{"compound": "In7As5Sb2", "space_group": "C2/m, no. 12", "system": "Se(Sb), 1 in 4", "method": "r2SCAN-L", "density of states within about 0.4 eV of the Fermi level [states/eV per atom]": 0.459}
{"compound": "V5Al3", "space_group": "I-4m2, no. 119", "method": "r2SCAN", "density of states within about 0.2 eV of the Fermi level [states/eV per atom]": 0.625}
{"compound": "SrNiGe2(001) surface", "space_group": "Cmcm, no. 63", "system": "8.3 Å film", "method": "N12", "work function [eV]": 3.3}
{"compound": "Sc4Pt2AgZn", "space_group": "R-3m", "system": "(11-20) surface, 4.7 Å film", "method": "AM05", "remark": "doubtful: it includes the strain energy of another functional's geometry", "surface energy [J/m²]": 1.4}
{"compound": "FeCo3Ni12", "space_group": "Amm2, no. 38", "method": "HISS", "remark": "doubtful: the run may have ended in a false, metastable or unconverged electronic or spin state", "density of states within about 0.4 eV of the Fermi level [states/eV per atom]": 0.216, "spin polarisation near the Fermi level [%]": -11.55}
{"compound": "V2WSi6(001) surface", "space_group": "C222, no. 21", "system": "6.4 Å film", "method": "PBEsol", "work function [eV]": 4.2}
{"compound": "Ag4CuAl3", "space_group": "P2/m", "method": "r2SCAN", "lattice constant a [Å]": 4.871, "lattice constant b [Å]": 2.860, "lattice constant c [Å]": 9.047}
{"compound": "HfZr6In", "space_group": "P4/mmm, no. 123", "system": "neutral Va(Zr) (next to 4 Hf and 8 Zr), 32-atom cell, from the pure elements", "method": "r2SCAN+SOC", "remark": "doubtful: it includes the strain energy of another functional's geometry", "formation energy [eV]": 2.8}
{"compound": "Ca3PClI2", "space_group": "P4/mmm, no. 123", "method": "r2SCAN", "volume [Å³ per atom]": 31}
{"compound": "MgAu3Zn4(010) surface", "space_group": "C2/m, no. 12", "system": "3.6 Å film", "method": "r2SCAN", "surface energy [J/m²]": 1.0}
{"compound": "Zn2Cd2S3Se", "space_group": "Pmm2, no. 25", "method": "PET-OMat-S (machine-learned potential)", "volume [Å³ per atom]": 24}
{"compound": "SnHgS2", "space_group": "P-3m1, no. 164", "system": "Pb(Sn), 1 in 9", "method": "r2SCAN", "substitution energy [eV]": 1.2}
{"compound": "InGaAl3Sb5", "space_group": "R3m, no. 160", "method": "HSE06", "volume [Å³ per atom]": 30}
{"compound": "Y4Sb3Bi", "space_group": "I4/mmm, no. 139", "method": "MGGAC", "remark": "doubtful: the average over energy may be far from the value at the Fermi level itself, and can even change the other way", "density of states within about 0.4 eV of the Fermi level [states/eV per atom]": 0.097}
{"compound": "Ba3Si2GeO9", "space_group": "R-3m", "method": "r2SCAN", "hole mass (harmonic mean over directions) [m_e]": 1.658, "shear modulus (Hill average) [GPa]": 89.07, "Young's modulus (Hill average) [GPa]": 220.9, "elastic constant C11 [GPa]": 265.4, "elastic constant C12 [GPa]": 93.78, "elastic constant C13 [GPa]": 42.28}
{"compound": "Mn2AuC", "space_group": "R-3m, no. 166", "method": "r2SCAN", "magnetic moment [μB per atom]": 1.4}
{"compound": "Fe5AgPt3Ni", "space_group": "Pmm2, no. 25", "method": "HSE06", "remark": "doubtful: it includes the strain energy of another functional's geometry", "energy of mixing from Fe5Pt4Ni and Fe5Ag4Ni in the Pmmm structure [meV/atom]": -14.5}
{"compound": "Mn2Pd6Ag", "space_group": "C2/m", "system": "(100) surface, 8.2 Å film", "method": "PBEsol", "remark": "not the ground state", "magnetic moment [μB per atom]": 1.0}
{"compound": "CaMgIn(001) surface", "space_group": "Pnma, no. 62", "system": "4.4 Å film", "method": "AM05", "density of states within about 0.2 eV of the Fermi level [states/eV per atom]": 1.149}
{"compound": "HfTl2Ga", "space_group": "Fmmm, no. 69", "method": "PBEsol", "lattice constant a [Å]": 5.862, "lattice constant b [Å]": 5.878, "lattice constant c [Å]": 9.804, "density [g/cm³]": 12.92, "mean distance to the nearest neighbour [Å]": 2.931, "mean distance from Hf to its 12 nearest neighbours [Å]": 3.119}
{"compound": "Ge2Bi2Te5", "space_group": "R3m, no. 160", "system": "Sb(Bi) (site 2 of 2), 1 in 8", "method": "HSE06", "remark": "doubtful: it includes the strain energy of another functional's geometry", "substitution energy [eV]": 0.3}
{"compound": "Sc4Ge3", "space_group": "I-43d, no. 220", "system": "Sn(Ge), 8.33% Sn", "method": "HSE06", "density of states within about 0.4 eV of the Fermi level [states/eV per atom]": 0.398}
{"compound": "Ti4SnC2Se(11-20) surface", "space_group": "P-6m2, no. 187", "system": "8.0 Å film", "method": "LDA", "density of states within about 0.2 eV of the Fermi level [states/eV per atom]": 0.528}
{"compound": "Ag2GaBO4(100) surface", "space_group": "I-4, no. 82", "system": "4.8 Å film", "method": "r2SCAN", "surface energy [J/m²]": 0.7}
{"compound": "HfMo11Ge4", "space_group": "C2, no. 5", "system": "middle pair", "method": "HSE12", "remark": "doubtful: it includes the strain energy of another functional's geometry", "interaction energy of the pair (negative for attraction) [eV]": 0.179}
{"compound": "pseudobrookite-type aluminum titanate", "system": "Ni(Al), 8.33% Ni", "method": "DD-RSH-CAM", "net spin moment of the cell [μB]": 1}
{"compound": "Ni4CuIn", "space_group": "F-43m", "system": "neutral Ni vacancy, 24-atom cell, from the pure elements", "method": "LDA", "remark": "doubtful: it includes the strain energy of another functional's geometry", "formation energy [eV]": 1.2}
{"compound": "Sr2Cu3O5", "space_group": "Cmmm, no. 65", "system": "Ca(Sr), 1 in 8", "method": "r2SCAN", "substitution energy [eV]": -0.1}
{"compound": "Sc3TiIr4(110) surface", "space_group": "P4/mmm, no. 123", "system": "10.9 Å film", "method": "HISS", "work function [eV]": 4.2}
{"compound": "Fr2AgAuCl6(100) surface", "space_group": "I4/mmm, no. 139", "system": "7.2 Å film", "method": "HISS", "ionization energy [eV]": 7.6}
{"compound": "ZnGeN2 (zinc germanium nitride)", "space_group": "I-42d, no. 122", "method": "PBEsol", "electron effective mass [electron masses]": 0.17}
{"compound": "Ti2MnIr2NiAl2", "space_group": "P-4m2, no. 115", "system": "Ru(Ir) (site 1 of 2), 1 in 8", "method": "r2SCAN+SOC", "substitution energy [eV]": 0.7}